Q: What does PET-OMAD-S (machine-learned potential) give for PtPdSi [Pnma] (remark: without LO-TO splitting)?
A: The highest phonon wavenumber at q = 0 (without LO–TO splitting) is 446 cm^-1.